Simulation summary

* KWO₃ (space group Pm3̄m), face: (1 0 0): DFT (r2SCAN) surface energy of the most stable (100) termination 0.44 J/m^2, work function Φ of the (100) surface (lowest-energy termination) 1.48 eV